Calculated properties

Compound & Space group & Case & Method & Arsenic-75 quadrupolar coupling constant CQ [MHz] & Spin density integrated over the atom's Voronoi cell [electrons] \\
\hline
zinc-blende GaAs & F-43m & O on As's site next to a vacancy of Ga, charge 0, spin 1, about Cs symmetry, nucleus: As with 4 Ga at 2.45 to 2.49 Å, 6.77 Å from the atom with the most spin, mean of 2 alike & DD-PBE0 on HSE06 geometries & 17.4 & 0.029 \\